Computed values

## orthorhombic AsNO (space group I212121)
DFT-PBEsol results
hole eff. mass (directional harmonic avg.): 2.145 m₀
arithmetic mean of the Voigt and Reuss shear moduli: 26.32 GPa
Young's modulus (Voigt–Reuss–Hill average): 64.73 GPa
ν_VRH: 0.230
longitudinal wave speed cL in a polycrystal: 4.394 km/s

## tetragonal hafnium nickel carbide HfNiC2 (space group P4/nmm)
PET-OMat-S (machine-learned potential) results
compression modulus: 228 GPa

## monoclinic BaCaSr2Zn2Bi4 (space group Cm), +3% equibiaxial strain in (001), other strain components zero
DFT-PBEsol results
elastic strain energy: 14.47 meV atom⁻¹
⟨σ∥⟩ (tension positive): 2.288 GPa

## MnAu6Ag2 (space group C2/m), -2.4% biaxial strain in the (100) plane
DFT (LDA) results
remark: doubtful
spin polarization near EF: -3.17 %

## monoclinic C4H8N2S4 (space group C2/m)
HSE06+D3(BJ) results
cell volume per atom: 13.8 Å³ per atom

## KRhSe2 (space group R-3m), +2% uniaxial strain along [0001]
PET-OMAD-S (machine-learned potential) results
cell volume per atom: 22.4 Å³ per atom

## hexagonal Sr-Ir-In compound SrIr2In9 (space group P6/mmm), +2.4% equibiaxial strain in (11-20), other strain components zero
DFT (LDA) results
calculated VBM–CBM gap: 0.00 eV

## rhombohedral silver gallium sulfide AgGaS2 (space group R3m)
DFT-HSE06 results
calculated VBM–CBM gap: 1.70 eV
measured: AgGaS2 (chalcopyrite, I-42d): band gap = 2.7 eV (298 K)

## Heusler Co2MnGa (space group Fm-3m)
r²SCAN-L results
average DOS within approximately ±0.2 eV of the Fermi level: 0.588 states/eV per atom
average vF: 2.071 10⁵ m/s
spin polarization near EF: 53.47 %
highest spin moment of any atom: 2.803 μB
measured: ordered moment = 3 μB (L21, for Mn)

## orthorhombic silver vanadium selenide Ag3VSe4 (space group Ima2)
PBEsol+DMFT results
calculated VBM–CBM gap: 0.00 eV

## rhombohedral In3Al5Sb7As (space group R3m), lattice parameters set to Ga3Al5Sb7As values
GW (G0W0@r²SCAN) results
calculated direct band gap: 0.555 eV

## orthorhombic Cr-Ir compound CrIr5 (space group Cmmm), 120-degree spiral spin configuration
DFT (LDA) results
magnetization M: 0.00 μB/atom